Computed values

HISS gives orthorhombic Rh3Al5 (Fmm2, #42) an electronic density of states near the Fermi level (within about 0.2 eV) of 0.306 states/eV per atom.